Formula & Symmetry & Case & Theory & Remark & Result \\
\hline
WMo2Co2 & I4mm & (110) surface plane, 10.9 Å thick film & GGA-PBEsol & doubtful & net magnetic moment 0.02 μB per atom \\
KNaHg2Br6 & R-3 & - & HSE12+SOC & doubtful & hole mass (harmonic mean over directions) 1.335 m_e \\